BaLa2S4 (I-42d); r2SCAN+rVV10 shifted to the HSE06 gap; refractive index for 589 nm light polarised normal to the c axis 2.69; nc(589 nm) 2.67
C8H10N2OS (P-1); r2SCAN+rVV10 shifted to the HSE06 gap; refractive index n for 589 nm light polarised at 45° to the c axis 1.62; RI at 589 nm (vibration direction 39° from b) 1.85; refractive index n for 589 nm light polarised at 49° to the c axis 2.07
TiCuZn2 (F-43m); DFT (r2SCAN); 3d-projected electron count per Ti site in the occupied bands 3.4; band center ε_3d − EF of occupied Ti states -2.06 eV; 3d-projected electron count per Cu site in the occupied bands 9.7; band center ε_3d − EF of occupied Cu states -3.76 eV; 3d-projected electron count per Zn site in the occupied bands 9.9; band center ε_3d − EF of occupied Zn states -7.87 eV
LaNi9Si3 (C2/m); DFT (r2SCAN); bulk resistivity times mean free path along the axis where the product is largest 23.9 ×10⁻¹⁶ Ω m²
YZn2Ge (P4/mmm); DFT (r2SCAN); nearest-neighbour Y–Ge distance 2.91 Å; smallest zinc–zinc separation d_min 2.91 Å
VPd2Ag (P4/mmm); DFT (r2SCAN); incompressibility 145 GPa
AcRhTcO6 (P312); DFT (r2SCAN); me* 2.30 mₑ
MgPtCuIn (F-43m); DFT (r2SCAN); theoretical VBM–CBM gap 0.00 eV
Cu14AuAl (Amm2); DFT (r2SCAN); mean Bader effective charge QB of Cu -0.04 e; mean Bader effective charge QB of Au -1.10 e; mean Bader effective charge QB of Al 1.70 e
Y2Rh2Sn (C2/c); DFT (r2SCAN); CIELAB lightness L* 76; redness (a*) 0.00; b* 2; CIELAB chroma 2
GaRhS3 (Pnma); r2SCAN shifted to the HSE06 gap; index of refraction for a-polarized light (589 nm) 2.87; refractive index n along [010] at λ = 589 nm 3.15; nc(589 nm) 2.94
Cs2K3TlCl6 (C2/m); r2SCAN+rVV10; 6p-projected electron count per Tl site in the occupied bands 0.7; 3p-projected electron count per Cl site in the occupied bands 5.7; Cl 3p-band center vs. VBM (occupied states) -1.08 eV